Computed values

formula, space group, system, functional, remark, principal component of A(¹⁷O) with the smallest absolute value [MHz], ¹⁷O principal hyperfine coupling constant (middle by magnitude) [MHz], ¹⁷O A-tensor eigenvalue of largest magnitude [MHz], A_iso^core(¹⁷O) [MHz]
HfO2, Pca21, "Y on Hf's site, charge +1, spin 1, about C1 symmetry, nucleus: O with 3 Hf at 2.06 to 2.30 Å and 1 O at 2.32 Å, 2.81 Å from the atom with the most spin", HSE06, "a lower, rearranged state exists; the defect's images may have set the spin's place; the electron may be partly the host's own", 5.83, 6.78, -81.1, 25.1